Compound & Space group & System & Method & Remark & Result \\
\hline
NbTiCSi & P4/mmm & at 3 GPa & WC & - & D(E) averaged from about 0.2 eV below to about 0.2 eV above E_F 0.441 states/eV per atom; average Fermi velocity 4.866 10⁵ m/s \\
Nb6BiSb & Pm-3 & - & r2SCAN meta-GGA & - & D(E) averaged from about 0.2 eV below to about 0.2 eV above E_F 0.415 states/eV per atom \\
rhombohedral Bi & R-3m & +3% uniaxial strain along [1-100] & PW91 & doubtful: this method may have relaxed the cell to another structure than the given one & D(E) averaged from about 0.2 eV below to about 0.2 eV above E_F 0.088 states/eV per atom; total energy per atom referenced to zero strain 2.483 meV/atom; tension-positive uniaxial stress 0.033 GPa \\
barium titanium molybdenum oxide Ba2TiMoO6 & Fm-3m & - & vdW-DF2 & - & D(E) averaged from about 0.2 eV below to about 0.2 eV above E_F 0.422 states/eV per atom \\
tantalum vanadium molybdenum silicide TaVMoSi6 & P2 & -2.4% biaxial strain in the (001) plane & r2SCAN meta-GGA & - & D(E) averaged from about 0.2 eV below to about 0.2 eV above E_F 0.318 states/eV per atom \\
ordered NiZnSb0.5As0.5 & P4mm & -1.5% uniaxial strain along [001] & DFT (PBE) & - & D(E) averaged from about 0.2 eV below to about 0.2 eV above E_F 0.398 states/eV per atom \\
lithium copper bismuth sulfide LiCuBi2S6 & R3 & +2.4% biaxial strain in the (0001) plane & revPBE & - & D(E) averaged from about 0.2 eV below to about 0.2 eV above E_F 0.665 states/eV per atom \\
Au-Bi compound Au5Bi & R32 & +0.8% uniaxial strain along [1-100] & DFT (PBE) & - & D(E) averaged from about 0.2 eV below to about 0.2 eV above E_F 0.256 states/eV per atom; total energy per atom referenced to zero strain -0.011 meV/atom; tension-positive uniaxial stress -0.046 GPa \\